Q: What does SCAN give for CdHg3Rh2 [Cmmm] (+3% strain along [010], no Poisson relaxation)?
A: The density of electronic states g(E) within roughly 0.2 eV on either side of the Fermi level is 0.387 states/eV per atom.

Q: What does HSE06 give for CNTi2W2 [I-4m2]?
A: The density of electronic states g(E) within roughly 0.2 eV on either side of the Fermi level is 0.535 states/eV per atom.

Task: estimate the LDA result for BaBi [C2/m].
Answer: density of electronic states g(E) within roughly 0.2 eV on either side of the Fermi level 0.358 states/eV per atom and avg. Fermi velocity v_F 3.361 10⁵ m/s

Q: What does PBEsol give for Fe2HfMn2Si4Zr [C222] (+1.8% shear, axes [010] and [001])?
A: The density of electronic states g(E) within roughly 0.2 eV on either side of the Fermi level is 0.610 states/eV per atom, the spin polarization P close to the Fermi level is -33.32 %, the maximum local spin moment is 1.923 Bohr magnetons, the E_strained − E_unstrained is 1.319 meV/atom and the shearing stress (τ) is 1.759 GPa.

Task: estimate the MS-B86bl result for Ag4AuCu [C2/m].
Answer: density of electronic states g(E) within roughly 0.2 eV on either side of the Fermi level 0.273 states/eV per atom

Task: estimate the r²SCAN-L result for PtPd2Li [P4/mmm].
Answer: density of electronic states g(E) within roughly 0.2 eV on either side of the Fermi level 0.851 states/eV per atom and avg. Fermi velocity v_F 3.544 10⁵ m/s

Q: What does r²SCAN give for L12 PbPt3 [Pm-3m]?
A: The density of electronic states g(E) within roughly 0.2 eV on either side of the Fermi level is 0.276 states/eV per atom and the avg. Fermi velocity v_F is 3.064 10⁵ m/s.

Task: estimate the WC result for Mo2RuCu [Fm-3m].
Answer: density of electronic states g(E) within roughly 0.2 eV on either side of the Fermi level 1.358 states/eV per atom and avg. Fermi velocity v_F 3.075 10⁵ m/s

Task: estimate the PBEsol result for AsCuSiTe [R3m].
Answer: density of electronic states g(E) within roughly 0.2 eV on either side of the Fermi level 0.296 states/eV per atom and avg. Fermi velocity v_F 4.198 10⁵ m/s

Task: estimate the WC result for Al2CrZn [I-4m2] (cell parameters taken from WZnAl2).
Answer: density of electronic states g(E) within roughly 0.2 eV on either side of the Fermi level 0.317 states/eV per atom, avg. Fermi velocity v_F 1.569 10⁵ m/s, maximum local spin moment 0.000 Bohr magnetons and spin polarization P close to the Fermi level -12.45 %

Q: What does LAK give for AgCuZr2 [P4mm] (cell parameters taken from Ti2AgCu)?
A: The density of electronic states g(E) within roughly 0.2 eV on either side of the Fermi level is 0.472 states/eV per atom and the avg. Fermi velocity v_F is 5.672 10⁵ m/s.

Task: estimate the HSE06 result for CoTiZn [Cmcm].
Answer: density of electronic states g(E) within roughly 0.2 eV on either side of the Fermi level 0.402 states/eV per atom, Hill shear modulus 64.73 GPa, E_Hill 171.7 GPa, Hill-averaged Poisson ratio 0.326, longitudinal wave velocity of the polycrystalline aggregate 5.901 km s⁻¹ and polycrystalline shear wave velocity 2.998 km s⁻¹